Calculated properties

Task: estimate the rev-vdW-DF2 result for an ordered monolayer of the phosphonic acid C11H26NO3P (R-PO(OH)2 → RPO3H* + H*, R = 11-aminoundecyl, H* on a surface anion) on unmodified ZrO2(-111) in the monoclinic phase (2-molecule cell, 4.51 molecules/nm²) (remark: this kind of calculation missed its lab check; a proton has passed between the heads, so the equation gives their average form).
Answer: adlayer thickness from the outermost atom of the uncoated surface to that of the adsorbates, disregarding hydrogen 14.8 Å

Q: What does PBEsol on HSE06 geometries give for the complex formed by hafnium-site aluminum and hafnium-site scandium in monoclinic hafnia (charge -1, spin 1/2, about C1 symmetry, nucleus: Hf with 7 O at 2.07 to 2.22 Å, 3.14 Å from the atom with the most spin) (remark: this charge is never the stable one; the isotropic part lacks core polarization)?
A: The ¹⁷⁷Hf isotropic hyperfine parameter a_iso is -7.40 MHz and the ¹⁷⁷Hf dipolar HFC A_dip (A∥ = A_iso + 2A_dip) is -0.29 MHz.